DFT results

Compound  Case  Theory  Remark  Result
clean Mo(110) surface  reaction [C6H17N2Si]* + Ru(tmm)(CO)3 → [C6H17N2Si]Ru(tmm)(CO)2* + CO (Ru(tmm)(CO)3 = tricarbonyl(trimethylenemethane)ruthenium) at a full inhibitor layer of bis(dimethylamino)dimethylsilane (bound by SiMe2(NMe2)2 → SiC6H17N2* + ½ H2; 2.0 per nm²), 1.54 nm² supercell, gas pressure 10 Pa  transition-state theory on r²SCAN+rVV10  not checked against measurements; an upper limit; from a constrained structure, not a true saddle; the true top may be higher; with estimated vibrations  log10 of the surface reaction rate constant relative to the adsorbed state, k in s⁻¹, T = 250 °C -6.3
amorphous SiO2 with 4.1 OH per nm²  reaction CCTBA → Co2(CO)5(C6H10)* + CO (CCTBA = dicobalt hexacarbonyl tert-butylacetylene), 1.45 nm² cell, gas at 10 Pa  transition-state theory on rev-vdW-DF2//r²SCAN+rVV10  this method missed its lab check on sticking probabilities; an approximate top, which may be no true saddle; an unconfirmed saddle; one patch of a glass that a learned potential made; the saddle may be that of another motion; the slab has a lower form; with estimated vibrations  log10 of the surface reaction rate constant relative to the adsorbed state, k in s⁻¹, T = 250 °C 0.3; log k_b (base 10, backward reaction, s⁻¹) at 250 °C 10.5; log10 of the probability of reaction per gas-surface collision at 250 °C -11.7
OH-terminated amorphous HfO2 (6.7 OH nm⁻²)  reaction O-H* + Hf(MeCp)2Me2 → O-Hf(MeCp)Me2* + MeCpH (Hf(MeCp)2Me2 = dimethylbis(methylcyclopentadienyl)hafnium) at a full inhibitor layer of acetylacetone (enol) (bound by Hacac + OH* → C5H7O2* + H2O; 3.3 per nm²), less one molecule per cell,, 1.19 nm² supercell, gas pressure 10 Pa  transition-state theory on optB88-vdW//r²SCAN+rVV10  not checked against measurements; from a constrained structure, not a true saddle; one patch of a glass that a learned potential made; with estimated vibrations  log10 of the surface reaction rate constant relative to the adsorbed state, k in s⁻¹, T = 250 °C -25.1
amorphous Al2O3 with 7.2 OH per nm², carrying the product of O-H* + Mo(PhEt)2 → O-Mo(PhEt)(PhEt·H)*  reaction Mo(PhEt)(PhEt·H)* + H2 → Mo(PhEt·H)(H2)* + PhEt, 2.22 nm² cell, gas at 10 Pa  transition-state theory on HSE06-D3(BJ)//r²SCAN+rVV10  not checked against measurements; a lower path may exist; one patch of a glass that a learned potential made; the slab has a lower form; with estimated vibrations  log10 of the surface reaction rate constant relative to the adsorbed state, k in s⁻¹, T = 250 °C -0.7
hydroxylated (0001) face of hexagonal wurtzite ZnO with OH in bridging positions at 5.6 groups per nm²  reaction O-[C3H9Si]* + HfCl4 → O-HfCl3* + [C3H9Si]Cl at a full inhibitor layer of (dimethylamino)trimethylsilane (bound by SiMe3(NMe2) + H* → SiC3H9* + C2H7N; 2.8 per nm²), less one molecule per cell,, 1.44 nm² supercell, gas pressure 10 Pa  transition-state theory on HSE06-D3(BJ)//r²SCAN+rVV10  not checked against measurements; an unconfirmed saddle; the polar slab has an unscreened field; with estimated vibrations  log10 of the surface reaction rate constant relative to the adsorbed state, k in s⁻¹, T = 250 °C -11.4
amorphous Ta2O5 with 4.7 OH per nm², carrying the product of Mo(cht)(CO)3 → Mo(cht)(CO)2* + CO  reaction Mo(cht)(CO)2* + H2 → MoH(CO)2(cht·H)* (with further changes of bonds), 1.27 nm² cell, gas at 10 Pa  transition-state theory on optB88-vdW//r²SCAN+rVV10  not checked against measurements; a higher saddle may lie on the way; one patch of a glass that a learned potential made; other bonds change too; the slab has a lower form  log10 of the surface reaction rate constant relative to the adsorbed state, k in s⁻¹, T = 250 °C -4.9
bare Cu(111)  reaction AlH3(NMe3) → AlH3* + NMe3* (AlH3(NMe3) = trihydrido(trimethylamine)aluminium) at a full inhibitor layer of butanethiol (bound by BuSH → C4H9S* + ½ H2; 6.1 per nm²), less one molecule per cell,, 1.48 nm² cell, gas at 10 Pa  transition-state theory on rev-vdW-DF2//r²SCAN+rVV10  not checked against measurements; a higher saddle may lie on the way; from a constrained structure, not a true saddle; the top may be a constrained point on the way into the layer; with estimated vibrations  log10 of the surface reaction rate constant relative to the adsorbed state, k in s⁻¹, T = 250 °C 8.2
clean W(110) surface  reaction [C6H5N]H* + Y(MeCp)3 → [C6H5N]Y(MeCp)2* + MeCpH (Y(MeCp)3 = tris(methylcyclopentadienyl)yttrium) at a full inhibitor layer of aniline (bound by aniline → C6H6N* + ½ H2; 2.7 per nm²), 1.48 nm² supercell, gas pressure 10 Pa  transition-state theory on rev-vdW-DF2//r²SCAN+rVV10  not checked against measurements; with estimated vibrations  log10 of the surface reaction rate constant relative to the adsorbed state, k in s⁻¹, T = 250 °C -3.9
amorphous Si2N2O slab bearing NH2 (1.7 nm⁻²), OH (3.4 nm⁻²) and NH (3.4 nm⁻²)  reaction O-H* + MoOCl4 → O-MoCl4(OH)*, 1.18 nm² supercell, gas pressure 10 Pa  transition-state theory on optB88-vdW//r²SCAN+rVV10  r2SCAN+rVV10 missed its lab check on sticking probabilities; a lower path may exist; its edge-sharing tetrahedra may be unusually reactive; one patch of a glass that a learned potential made; the slab has a lower form; with estimated vibrations  log10 of the surface reaction rate constant relative to the adsorbed state, k in s⁻¹, T = 250 °C 2.1
OH-terminated wz-CoO(0001), 5.7 bridge-bonded OH per nm², a model for cobalt's native oxide  reaction Ru(tmm)(CO)3 → Ru(tmm)(CO)2* + CO (Ru(tmm)(CO)3 = tricarbonyl(trimethylenemethane)ruthenium) at a full inhibitor layer of ethanol (bound by EtOH + OH* → C2H5O* + H2O; 5.7 per nm²), less one molecule per cell,, 1.40 nm² supercell, gas pressure 10 Pa  transition-state theory on rev-vdW-DF2//r²SCAN+rVV10  not checked against measurements; from a constrained structure, not a true saddle; this method nearly closes the oxide's gap; with estimated vibrations  log10 of the surface reaction rate constant relative to the adsorbed state, k in s⁻¹, T = 250 °C -11.8
hydroxylated m-ZrO2(-111) surface (4.5 bridging OH/nm²)  reaction O-H* + Ru(cymene)(chd) → O-Ru(cymene)(chd·H)* (Ru(cymene)(chd) = (1,3-cyclohexadiene)(p-cymene)ruthenium), 1.33 nm² supercell, gas pressure 10 Pa  transition-state theory on optB88-vdW//r²SCAN+rVV10  r2SCAN+rVV10 missed its lab check on sticking probabilities; a lower path may exist; the saddle may be that of another motion; with estimated vibrations  log10 of the surface reaction rate constant relative to the adsorbed state, k in s⁻¹, T = 250 °C 4.3
clean Ru(0001) surface  reaction [C6H17N2Si]* + HfCpCl3 → Cl* + [C6H17N2Si]Hf(C5H5)Cl2* (HfCpCl3 = trichloro(cyclopentadienyl)hafnium) at a full inhibitor layer of bis(dimethylamino)dimethylsilane (bound by SiMe2(NMe2)2 → SiC6H17N2* + ½ H2; 1.9 per nm²), 1.57 nm² supercell, gas pressure 10 Pa  transition-state theory on rev-vdW-DF2//r²SCAN+rVV10  not checked against measurements; from a constrained structure, not a true saddle; with estimated vibrations  log10 of the surface reaction rate constant relative to the adsorbed state, k in s⁻¹, T = 250 °C -0.8
pristine (100) surface of TiN  reaction [C4H10Si]H* + Ru(EtCp)2 → [C4H10Si]Ru(EtCp)* + EtCpH (Ru(EtCp)2 = bis(ethylcyclopentadienyl)ruthenium) at a full inhibitor layer of butylsilane (bound by SiH3(nBu) → SiC4H11* + ½ H2; 5.6 per nm²), 1.78 nm² supercell, gas pressure 10 Pa  transition-state theory on rev-vdW-DF2//r²SCAN+rVV10  not checked against measurements; from a constrained structure, not a true saddle; other bonds change too; with estimated vibrations  log10 of the surface reaction rate constant relative to the adsorbed state, k in s⁻¹, T = 250 °C -60.3
Mo native oxide, modeled as a-MoO3 with 4.1 OH/nm²  reaction O-H* + Ru(tmm)(CO)3 → O-Ru(CO)3(tmm·H)* (Ru(tmm)(CO)3 = tricarbonyl(trimethylenemethane)ruthenium) at a full inhibitor layer of aniline (bound by aniline + OH* → C6H6N* + H2O; 2.7 per nm²), 1.46 nm² supercell, gas pressure 10 Pa  transition-state theory on optB88-vdW//r²SCAN+rVV10  not checked against measurements; a surface atom is drawn up, over an unknown barrier; from a constrained structure, not a true saddle; one patch of a glass that a learned potential made; with estimated vibrations  log10 of the surface reaction rate constant relative to the adsorbed state, k in s⁻¹, T = 250 °C 0.7
amorphous Si3N4 with 4.3 NH2 and 4.3 NH per nm²  reaction NH2* + OctPO3H2 → C8H18O3P* + NH3 (OctPO3H2 = octylphosphonic acid), 2.33 nm² cell, gas at 10 Pa  transition-state theory on ωB97M-V//r²SCAN+rVV10  r2SCAN+rVV10 missed its lab check on sticking probabilities; its edge-sharing tetrahedra may be unusually reactive; one patch of a glass that a learned potential made; the slab has a lower form  log10 of the surface reaction rate constant relative to the adsorbed state, k in s⁻¹, T = 250 °C 5.7
H-terminated Si(110) (one H per top-layer Si atom)  reaction Si-H* + MoCl5 → Si-Cl* + MoHCl4, 1.25 nm² supercell, gas pressure 10 Pa  transition-state theory on HSE06-D3(BJ)//r²SCAN+rVV10  r2SCAN+rVV10 missed its lab check on sticking probabilities; its electronic state is in doubt  log10 of the surface reaction rate constant relative to the adsorbed state, k in s⁻¹, T = 250 °C 4.3